Computed values

* SiO₂ layer on Si(001) (model no. 3), Si dangling bond (backed by three Si, a model of the Pb1 centre) near the interface, 1.1 Å into the Si from interface 1: HSE06 (remark: one site in one model; this method failed its lab check) energy of the +1/0 charge transition level above the valence-band maximum of silicon 0.12 eV, thermodynamic transition level (+1/0), energy below the conduction band minimum of Si 1.01 eV, +1/0 trap level above the valence band edge of amorphous SiO₂ 3.55 eV, Ec − E(+1/0), amorphous SiO₂ 3.93 eV, energy of the 0/-1 charge transition level above the valence-band maximum of silicon 1.08 eV, thermodynamic transition level (0/-1), energy below the conduction band minimum of Si 0.05 eV
* undercoordinated Si atom with three Si neighbours near the interface of a HfO₂/SiO₂ stack on Si(001), 0.7 Å into the Si from interface 4, the lower (001) face of Si against SiO2: r2SCAN (remark: one site in one model; the same calculation in HSE06 failed its lab check) energy of the 0/-1 charge transition level above the valence-band maximum of silicon 0.53 eV